Simulation summary

[RPBE-D3//r2SCAN+rVV10] hexafluoroacetylacetone (enol) adsorbed on amorphous InGaZnO4 with 6.9 OH per nm², coverage 0.86 per nm², intact (remark: not checked against measurements; one small patch, and a learned potential made the glass; the surface is metastable, as it has a lower form; at best metastable, as a reacted form is lower in r2SCAN+rVV10; a bond of the surface opens): adsorption energy (negative if bound) = -0.82 eV
[HSE06-D3//r2SCAN+rVV10] SiMe3Cl adsorbed on amorphous SiO2 with 4.1 Si-CH3 per nm², coverage 0.69 per nm², intact (remark: not checked against measurements; one small patch, and a learned potential made the glass): adsorption energy (negative if bound) = -0.57 eV